DFT results

When Ba2RhNi in R3m is calculated with HSE06 hybrid DFT, the magnetization M is 0.12 μB per atom.
When Mn2CuAs2O8 in P-1 is calculated with optB88-vdW, the magnetization M is 0.69 μB per atom.